DFT results

1. amorphous InGaZnO4 (cooled at 270 K/ps), O atom (bonded to 3 In at 2.11 to 2.15 Å), defect-free, quenched sample 1: r2SCAN with semicore states (remark: such values missed their lab check; a learned potential made the glass; the sign means little, as η is near 1) ¹⁷O quadrupolar coupling constant C_Q 4.60 MHz
2. amorphous In-Ga oxide (In:Ga = 2:1), O atom (bonded to 3 In and 1 Ga; 3.40 Å from the defect) at interstitial H (charge +1; as a hydroxyl; nearest metals Ga at 2.5 Å, Ga at 2.6 Å, In at 2.7 Å, In at 2.8 Å and In at 2.9 Å): LAK on r2SCAN geometries (remark: such values missed their lab check; a learned potential made the glass) ¹⁷O quadrupolar coupling constant C_Q -2.39 MHz
3. amorphous In-Ga-Zn oxide (In:Ga:Zn = 5:1:3), O atom (bonded to 3 In and 1 Zn; 3.28 Å from the defect) at an O vacancy (charge 0; the missing O was bonded to 1 Ga and 2 Zn; nearest metals Ga at 1.6 Å, Zn at 1.7 Å, Zn at 1.8 Å, In at 3.0 Å and Ga at 3.4 Å): HSE06 on r2SCAN geometries (remark: such values missed their lab check; a learned potential made the glass) ¹⁷O quadrupolar coupling constant C_Q 2.65 MHz
4. amorphous phase of In-Ga-Zn-O with 1:1:4 cation stoichiometry, O atom (bonded to 4 Zn at 1.97 to 2.08 Å), quenched structure 1, no defects: DFT (r2SCAN) (remark: such values missed their lab check; a learned potential made the glass) ¹⁷O quadrupolar coupling constant C_Q -2.51 MHz, EFG tensor asymmetry 0.29
5. amorphous In-Zn-O with In:Zn = 1:1, O atom (bonded to 3 In and 1 Zn; 3.17 Å from the defect) at interstitial H (charge +1; as a hydroxyl; nearest metals Zn at 2.4 Å, In at 2.5 Å, Zn at 2.6 Å, In at 2.6 Å and In at 2.7 Å): HSE06 on r2SCAN geometries (remark: such values missed their lab check; a learned potential made the glass) ¹⁷O quadrupolar coupling constant C_Q -2.44 MHz
6. amorphous Ga2O3, O atom (bonded to 4 Ga; 2.64 Å from the defect) at an O vacancy holding one H (charge +1; as H on metal; the missing O was bonded to 3 Ga; nearest metals Ga at 1.9 Å, Ga at 2.2 Å, Ga at 2.3 Å, Ga at 3.3 Å and Ga at 3.7 Å): LAK on r2SCAN geometries (remark: such values missed their lab check; a learned potential made the glass) ¹⁷O quadrupolar coupling constant C_Q -3.17 MHz
7. amorphous phase of In-Ga-Zn-O with 1:3:2 cation stoichiometry, O atom (bonded to 2 Ga and 2 Zn; 3.17 Å from the defect) at an O vacancy (charge 0; the missing O was bonded to 1 In, 1 Ga and 2 Zn; nearest metals Ga at 1.5 Å, Zn at 1.5 Å, Zn at 2.3 Å, In at 2.7 Å and Ga at 3.4 Å): HSE06 on r2SCAN geometries (remark: such values missed their lab check; a learned potential made the glass; the sign means little, as η is near 1) ¹⁷O quadrupolar coupling constant C_Q 2.32 MHz
8. amorphous In-Ga-Zn oxide (In:Ga:Zn = 2:1:1), O atom (bonded to 3 In and 1 Ga; 2.48 Å from the defect) at an O vacancy holding two H (charge +2; as one H on metal and a hydroxyl; the missing O was bonded to 3 In; nearest metals In at 1.9 Å, In at 2.1 Å, In at 2.3 Å, In at 3.1 Å and Ga at 3.3 Å): LAK on r2SCAN geometries (remark: such values missed their lab check; a learned potential made the glass; the sign means little, as η is near 1) ¹⁷O quadrupolar coupling constant C_Q 1.50 MHz
9. amorphous In-Ga-Zn oxide (In:Ga:Zn = 1:1:2), O atom (bonded to 1 In and 3 Zn; 3.73 Å from the defect) at interstitial H (charge +1; as a hydroxyl; nearest metals Zn at 2.3 Å, Zn at 2.5 Å, Ga at 2.5 Å, In at 2.9 Å and Ga at 3.0 Å): DFT (r2SCAN) (remark: such values missed their lab check; a learned potential made the glass) ¹⁷O quadrupolar coupling constant C_Q 2.13 MHz, EFG tensor asymmetry 0.80
10. amorphous phase of In-Ga-Zn-O with 4:2:3 cation stoichiometry, O atom (bonded to 2 In, 1 Ga and 1 Zn; 3.44 Å from the defect) at interstitial H (charge +1; as a hydroxyl; nearest metals In at 2.6 Å, In at 2.7 Å, Zn at 2.9 Å, In at 3.2 Å and In at 3.3 Å): HSE06 on r2SCAN geometries (remark: such values missed their lab check; a learned potential made the glass; the sign means little, as η is near 1) ¹⁷O quadrupolar coupling constant C_Q -2.08 MHz
11. amorphous In-Ga-O with In:Ga = 3:1, O atom (bonded to 3 In; to 4 In without the defect; 3.77 Å from the defect) at interstitial H (charge -1; as a hydroxyl; nearest metals In at 2.6 Å, In at 2.6 Å, In at 2.6 Å, In at 2.8 Å and In at 3.1 Å): HSE06 on r2SCAN geometries (remark: such values missed their lab check; a learned potential made the glass; it may ionize in a larger cell; metals trap two of the electrons, and in HSE06 such forms are almost never as stable as charge +1; includes a lasting rearrangement of the glass) ¹⁷O quadrupolar coupling constant C_Q 5.55 MHz
12. amorphous phase of In-Ga-Zn-O with 3:1:1 cation stoichiometry, O atom (bonded to 2 In and 1 Ga at 1.83 to 2.17 Å), quenched structure 4, no defects: HSE06 on r2SCAN geometries (remark: such values missed their lab check; a learned potential made the glass) ¹⁷O quadrupolar coupling constant C_Q 3.81 MHz
13. amorphous In-Zn oxide (In:Zn = 1:2), O atom (bonded to 2 In and 2 Zn; 3.92 Å from the defect) at interstitial H (charge -1; as a hydroxyl; nearest metals Zn at 2.3 Å, Zn at 2.4 Å, Zn at 2.5 Å, In at 2.8 Å and Zn at 3.0 Å): DFT (r2SCAN) (remark: such values missed their lab check; a learned potential made the glass; metals trap two of the electrons, and in HSE06 such forms are almost never as stable as charge +1) ¹⁷O quadrupolar coupling constant C_Q 1.92 MHz, EFG tensor asymmetry 0.69
14. amorphous In-Zn-O with In:Zn = 1:3, O atom (bonded to 2 In and 2 Zn at 1.90 to 2.19 Å), quenched structure 2, no defects: r2SCAN with semicore states (remark: such values missed their lab check; a learned potential made the glass) ¹⁷O quadrupolar coupling constant C_Q 2.52 MHz
15. amorphous phase of In-Ga-Zn-O with 1:3:6 cation stoichiometry, O atom (bonded to 1 In and 2 Zn; 2.99 Å from the defect) at an O vacancy (charge 0; the missing O was bonded to 1 In, 2 Ga and 1 Zn; nearest metals Ga at 1.7 Å, Ga at 1.7 Å, Zn at 1.8 Å, In at 2.7 Å and Ga at 3.2 Å): HSE06 on r2SCAN geometries (remark: such values missed their lab check; a learned potential made the glass; the sign means little, as η is near 1) ¹⁷O quadrupolar coupling constant C_Q -3.68 MHz
16. amorphous In-Ga-O with In:Ga = 1:5, O atom (bonded to 1 In and 2 Ga; 3.74 Å from the defect) at interstitial H (charge +1; as a hydroxyl; nearest metals Ga at 2.5 Å, Ga at 2.5 Å, Ga at 2.7 Å, Ga at 2.8 Å and Ga at 3.1 Å): DFT (r2SCAN) (remark: such values missed their lab check; a learned potential made the glass) ¹⁷O quadrupolar coupling constant C_Q -4.70 MHz, EFG tensor asymmetry 0.74